At the r²SCAN level, Dy2ZrS5 (No. 62) shows an average Bader volume per Dy atom of 15.3 Å^3, an average Bader volume per Zr atom of 12.3 Å^3 and an average Bader volume per S atom of 23.9 Å^3.
According to r²SCAN, SrCuAs2 (No. 63) has an interband ε_2 at 0.5 eV of 21, an interband ε_2 at 0.75 eV of 9.8, an interband ε_2 at 1 eV of 8.6, an interband ε_2 at 1.25 eV of 5.5, an interband ε_2 at 1.5 eV of 5.3 and an interband ε_2 at 2 eV of 6.5.
At the r²SCAN level, Ca3Mg7Zn4 (No. 12) shows a number of 3d electrons per zinc atom in filled states of 10 and a Zn 3d-band center vs. E_F (occupied states) of -7.37 eV.
At the r2SCAN+rVV10 level, Cs2AgAuCl6 (No. 225) shows a formation energy of -1.35 eV per atom.
At the r²SCAN level, RbEu3F10 (No. 225) shows a rubidium electric field gradient (V_zz) of 0.00 ×10²¹ V/m².
According to r²SCAN, CuMgO2 (No. 141) has a formation energy of -1.80 eV per atom.
At the r²SCAN level, Ni3RhPt4 (No. 139) shows a L* value of 88, a color coordinate a* of 1, a CIELAB b* (+ yellow, − blue) of 3 and a chroma in the CIE L*a*b* colour space of 3.
According to r2SCAN+rVV10, Sr2AgBi2 (No. 12) has an ω_p of 1.60 eV, an RMS Fermi velocity of 4.88 ×10⁵ m/s, a ρ_0 × λ of 108 ×10⁻¹⁶ Ω m², a min. plasma freq. of 0.92 eV, a plasma frequency along the direction where it is highest of 2.23 eV and a ρλ product along the best axis of 60.3 ×10⁻¹⁶ Ω m².